Computed values

| Crystal | Case | Method | Remark | Stable charge state across the a-InGaZnO₄ band gap [e] |
|---|---|---|---|---|
| interstitial H near the interface of amorphous SiO2 on amorphous InGaZnO4 | 3.5 Å into the amorphous InGaZnO4 from interface 1, bonded to 1 O at charge +1, bonded to 1 Ga at charge -1 | HSE06 | one site in one model; shallow levels aren't counted | 1 |
| C substituting for O near the a-Al₂O₃/a-InGaZnO₄ interface | depth in a-InGaZnO₄ = 2.8 Å, relative to interface 1 | HISS | one site in one model; shallow levels aren't counted; includes a wider rearrangement of the stack | 4 |